Calculated properties

At the WC level, trigonal Sr2NiPtO6 (space group P-3m1) (remark: doubtful: it includes the strain energy of another functional's geometry) shows an energy of formation of -1.64 eV/atom.

According to mBEEF, C15b MgLuNi4 has an energy of formation of -0.42 eV/atom.

At the r2SCAN meta-GGA level, tetragonal Sc4Sb2PS (space group P4/mmm) shows an energy of formation of -1.43 eV/atom.

According to DFT (PBEsol), tetragonal Sr2ZrPbO6 (space group I4/m) has an energy of formation of -2.57 eV/atom.

According to MACE-MPA-0 (machine-learned potential), monoclinic PtPd2Cu6 (space group C2/m) has an energy of formation of -0.12 eV/atom.

At the rMS-RPBEl level, tetragonal Y2SeO6 (space group I-42m) shows an energy of formation of -2.16 eV/atom.

At the vdW-DF-cx level, tetragonal Fe4Ir2GaSn (space group P-4m2) (remark: doubtful: it includes the strain energy of another functional's geometry) shows an energy of formation of -0.05 eV/atom.

According to r2SCAN meta-GGA, trigonal RbLiIrF6 (space group P312) (remark: doubtful: the run may have ended in a false, metastable or unconverged electronic or spin state) has an energy of formation of -2.37 eV/atom.

At the LAK level, trigonal Ir2NiSi2 (space group P3m1) (remark: doubtful: it includes the strain energy of another functional's geometry) shows an energy of formation of -0.21 eV/atom.

According to PET-OMAD-S (machine-learned potential), rhombohedral Ta4Mo3 (space group R3m) has an energy of formation of -0.11 eV/atom.

At the MACE-MPA-0 (machine-learned potential) level, tetragonal Ir2Co4PtGeSi4 (space group I4mm) shows an energy of formation of -0.39 eV/atom.

According to DFT (PBEsol), orthorhombic CdSr2RhO5 (space group Immm) has an energy of formation of -1.68 eV/atom.

According to r2SCAN meta-GGA, MgHg2Pb2Se5 (space group I-4m2) has an energy of formation of -0.54 eV/atom.

According to HSE06 hybrid DFT, orthorhombic Ti3Se (space group Cmcm) has an energy of formation of -0.73 eV/atom.

At the OFR2 level, cubic V6CoPd (space group Pm-3) shows an energy of formation of -0.16 eV/atom.

According to DFT (PBEsol), Co7Ru (space group I4/mmm) (remark: doubtful: it relaxed to a cell whose proportions differ from the given one's by over 8%) has an energy of formation of 0.20 eV/atom.